When Bi2Si3O9 (P63/m, no. 176) is calculated with r2SCAN+D3(BJ)-ATM, the calculated largest energy gap near the Fermi level is 4.278 eV and the calculated E_LUMO − E_HOMO is 4.278 eV.
When a (10-10)-oriented film of Zr6Ga2Al (film thickness ~13 Å, plane indexed on the ordered lattice, Zn replacing the outermost Ga atoms) is calculated with PBEsol, the E_vac − EF is 3.70 eV.
We ran optB88-vdW on Mn2ZrWO8 (Cmmm, no. 65) (remark: not the ground state) and found that its net spin moment is 0.67 Bohr magnetons per atom.
We ran HLE17 on Pt3Ge2Si2 (C2/m) and found that its electronic DOS in a window of about ±0.2 eV centered on the Fermi energy is 0.305 states/eV per atom.
When bromine replacing tellurium (3-fold site) in In3Te4 (R-3m, no. 166) (1/16 substitution) is calculated with r2SCAN+D3(BJ) (remark: doubtful), the electronic DOS in a window of about ±0.4 eV centered on the Fermi energy is 0.230 states/eV per atom.
When NbPd12Sn3 (P4/mmm, no. 123) is calculated with r²SCAN, the electronic DOS in a window of about ±0.4 eV centered on the Fermi energy is 0.350 states/eV per atom.
When Sr2CdPAs (Cmc21, no. 36) is calculated with LDA, the me* is 0.10 m_0.
When a (100)-oriented film of Ba2MgF6 (~8 Å thick, indexed on the ordered crystal's axes) is calculated with HSE06, the ionization potential (IP) is 8.71 eV.
When Fe2CoPt2Ni(110) surface (P4mm, no. 99) (t_film = 7.5 Å) is calculated with HSE06 (remark: doubtful), the spin polarization near the Fermi level is -20.00 %.
We ran r²SCAN on YCo2Si2(100) surface (I4/mmm, no. 139) (t_film = 5.7 Å) and found that its surface energy per unit area is 2.35 J m⁻².
When BaMnWO6(11-20) surface (P312, no. 149) (t_film = 5.1 Å) is calculated with LDA+U (remark: doubtful: it includes the strain energy of another functional's geometry), the surface energy per unit area is 0.94 J m⁻².
We ran HSE06 on Bi substituting for Te in Pb4S2SeTe (P-1) (1 in 4) (remark: doubtful: it includes the strain energy of another functional's geometry) and found that its energy of substitution is 1.97 eV.
We ran r²SCAN on BaZn2Al5(100) surface (Immm, no. 71) (t_film = 6.3 Å) and found that its avg. NN distance rNN is 2.673 Å, its film thickness measured between the outermost atomic centers is 4.760 Å and its minimum nearest-neighbour distance is 2.505 Å.
We ran r²SCAN on ZrNb3Ta2Au4 (Amm2) and found that its formation energy per atom is -0.23 eV per atom.
When Mn substituting for Co (site 1 of 3) in Ir3Co4Ag (P2/m) (1 in 16) is calculated with r²SCAN, the electronic DOS in a window of about ±0.4 eV centered on the Fermi energy is 0.869 states/eV per atom, the spin polarization near the Fermi level is -51.65 %, the total spin moment ms of the cell is 40.65 Bohr magnetons and the largest atomic spin magnetic moment is 3.908 Bohr magnetons.
When W4O6I5Br3 (P1) is calculated with LDA (remark: doubtful: it includes the strain energy of another functional's geometry), the energy of mixing ΔE_mix (reference states: W2O3I4 and W2O3Br4, both in space group C2/m) is -0.753 meV per atom.
We ran r²SCAN on MoMnFeGa(110) surface (F-43m, no. 216) (t_film = 6.1 Å) (remark: doubtful) and found that its electronic DOS in a window of about ±0.2 eV centered on the Fermi energy is 0.611 states/eV per atom, its spin polarization near the Fermi level is -3.77 % and its largest atomic spin magnetic moment is 4.071 Bohr magnetons.
We ran WC on the (11-20) surface of Zn2STe (R3m) (6.1 Å film) and found that its surface energy per unit area is 0.38 J m⁻².
When zirconium replacing hafnium (site 1 of 2) in CaHf3N4 (P63/mmc, no. 194) (with 5.56% zirconium) is calculated with HSE12s, the electronic DOS in a window of about ±0.4 eV centered on the Fermi energy is 0.200 states/eV per atom.
We ran r²SCAN on zinc replacing cobalt in Co2HfSi2 (I4/mmm, no. 139) (1/10 substitution) and found that its electronic DOS in a window of about ±0.4 eV centered on the Fermi energy is 0.507 states/eV per atom.
We ran DD-r2SCANH on Na5H4F (R-3m) and found that its calculated largest energy gap near the Fermi level is 6.739 eV and its calculated E_LUMO − E_HOMO is 6.739 eV.
When lutetium replacing lanthanum (next to 3 As, 2 Bi and 1 Te) in La6BiAs3Te2 (P-1, no. 2) (1/18 substitution) is calculated with r2SCAN+SOC (remark: doubtful: it includes the strain energy of another functional's geometry), the energy of substitution is 0.85 eV.
When Mg3Cd2BeS3Te3 (Cm, no. 8) is calculated with PET-OMat-S+D3(BJ) (machine-learned potential), the VRH shear modulus G is 14.58 GPa, the Hill Young's modulus EH is 39.75 GPa, the maximum zone-centre phonon frequency ω_max of the modelled cell is 530.2 cm-1, the energy of mixing ΔE_mix (reference states: Cd5BeS3Te3 and Mg5BeS3Te3, both in space group Cm) is 31.18 meV per atom, the Hill-averaged Poisson ratio is 0.363 and the polycrystalline P-wave velocity is 4.039 km/s.
When a neutral F vacancy (site 5 of 6) in NaCuZr2F11 (P-1) (30-atom cell) is calculated with r²SCAN, the average displacement of first-nearest-neighbor atoms away from the defect site is 0.187 Å and the largest host-atom relaxation distance is 0.506 Å.
When La4PdAg3(110) surface (P4/mmm, no. 123) (t_film = 10.6 Å) is calculated with r²SCAN, the avg. NN distance rNN is 3.055 Å, the film thickness measured between the outermost atomic centers is 8.304 Å and the minimum nearest-neighbour distance is 2.906 Å.
We ran MACE-MPA-0 (machine-learned potential) on a neutral sulfur vacancy in Ga2SSe2 (Cm, no. 8) (30-atom supercell, referenced to the pure elements) and found that its formation energy E_f is 2.76 eV.
We ran MACE-MPA-0 (machine-learned potential) on Sn substituting for P in Ag3PSe4 (Pmn21) (1 in 4) and found that its energy of substitution is -0.74 eV.
We ran r2SCAN+SOC on a neutral hafnium vacancy (site 2 of 2) in MgHf4Zr5 (P4/mmm, no. 123) (40-site supercell) and found that its electronic DOS in a window of about ±0.4 eV centered on the Fermi energy is 1.181 states/eV per atom.
We ran r²SCAN on Nb substituting for Hf in Hf2Ge (I4/mcm) (1 in 16) and found that its energy of substitution is 0.33 eV.
We ran PBEsol on YGe3(100) surface (Cmcm, no. 63) (t_film = 6.0 Å) and found that its electronic DOS in a window of about ±0.2 eV centered on the Fermi energy is 0.647 states/eV per atom.
When Y3Pd2Sn3(10-10) surface (P-62m, no. 189) (t_film = 19.6 Å) is calculated with LDA (remark: doubtful), the electronic DOS in a window of about ±0.2 eV centered on the Fermi energy is 0.621 states/eV per atom.
When a neutral ruthenium antisite on the tungsten site in WRu3Ge4 (R3, no. 146) (32-site supercell) is calculated with TM, the electronic DOS in a window of about ±0.4 eV centered on the Fermi energy is 0.606 states/eV per atom.